Formula  Case  Method  Remark  Result
Sb(NMe2)3 adsorbed on bare Cu(111)  molecular adsorbate, areal density 1.14 nm⁻²  rev-vdW-DF2  the same calculation in r2SCAN+rVV10 missed its lab check  adsorption energy, negative when adsorption is favourable -1.61 eV
MoBr$_3$ adsorbed on Br-precovered Mo(110) with 5.3 Br atoms per nm²  1.12 nm² of surface per periodic cell  rev-vdW-DF2  this method missed its lab check on clean surfaces  surface binding energy of the adsorbate, E$_b$ (negative if bound) -4.16 eV
dicobalt hexacarbonyl tert-butylacetylene adsorbed on 4H-SiC(0001), with one OH on each top Si atom  molecular adsorbate, areal density 0.56 nm⁻²  ωB97M-V//r2SCAN+rVV10  not checked against measurements; an idealized termination  adsorption energy, negative when adsorption is favourable -0.91 eV
Si$_2$H$_6$ adsorbed on the clean MgO(100) surface  molecular adsorbate, areal density 0.71 nm⁻²  HSE06-D3//r2SCAN+rVV10  not checked against measurements  adsorption energy, negative when adsorption is favourable -0.77 eV